| Formula | Case | Method | Result |
|---|---|---|---|
| rearrangement of Hf(NH₃)Br₃* into Hf(HBr)(NH₂)Br₂* on the Hf/N termination of HfN(100) | - | rev-vdW-DF2 | nitrogen-hydrogen distance in the activated complex (bond being broken) 2.19 angstrom; length of the forming Br-H bond in the transition state 1.46 angstrom; absolute value of the transition-state imaginary frequency, frozen slab 313 1/cm; net atomic Bader charges summed over the adsorbate in the transition state -0.52 e; E_ZPE(TS) − E_ZPE(IS) -0.17 eV |
| splitting of chemisorbed CH₃CH(CH₃)NH into adsorbed CH₃CH(CH₃)N and a hydrogen adatom on Al-terminated Ni₂Al₃(101̄1) | - | rev-vdW-DF2 | nitrogen-hydrogen distance in the activated complex (bond being broken) 1.51 angstrom; absolute value of the transition-state imaginary frequency, frozen slab 1273 1/cm; net atomic Bader charges summed over the adsorbate in the transition state -1.92 e; E_ZPE(TS) − E_ZPE(IS) -0.22 eV |
| the reaction NH3* + F* → NH2* + HF* on Rh(100) | - | rev-vdW-DF2 | nitrogen-hydrogen distance in the activated complex (bond being broken) 1.43 angstrom; length of the forming H-F bond in the transition state 1.08 angstrom; absolute value of the transition-state imaginary frequency, frozen slab 370 1/cm; net atomic Bader charges summed over the adsorbate in the transition state -0.43 e; E_ZPE(TS) − E_ZPE(IS) -0.13 eV |
| reaction HN(CH3)2* → N(CH3)2* + H* on Al-terminated γ-TiAl(110) precovered with 17.5 Al per nm² | 1.37 nm² cell | rev-vdW-DF2 | nitrogen-hydrogen distance in the activated complex (bond being broken) 1.59 angstrom; absolute value of the transition-state imaginary frequency, frozen slab 864 1/cm; net atomic Bader charges summed over the adsorbate in the transition state -1.02 e; E_ZPE(TS) − E_ZPE(IS) -0.26 eV |
| reaction of adsorbed NH₃ with adsorbed Br to give adsorbed NH₂ and adsorbed HBr on Mo(321) pre-covered with 6.3 Br atoms per nm² | 1.11 nm² cell | rev-vdW-DF2 | nitrogen-hydrogen distance in the activated complex (bond being broken) 2.09 angstrom; length of the forming H-Br bond in the transition state 1.47 angstrom; absolute value of the transition-state imaginary frequency, frozen slab 26 1/cm; net atomic Bader charges summed over the adsorbate in the transition state -0.50 e; E_ZPE(TS) − E_ZPE(IS) -0.17 eV |
| splitting of chemisorbed CH₂NH₂ into adsorbed CH₂NH and a hydrogen adatom on Al-terminated NiAl(100) | - | rev-vdW-DF2 | nitrogen-hydrogen distance in the activated complex (bond being broken) 1.58 angstrom; absolute value of the transition-state imaginary frequency, frozen slab 1166 1/cm; net atomic Bader charges summed over the adsorbate in the transition state -1.61 e; E_ZPE(TS) − E_ZPE(IS) -0.24 eV |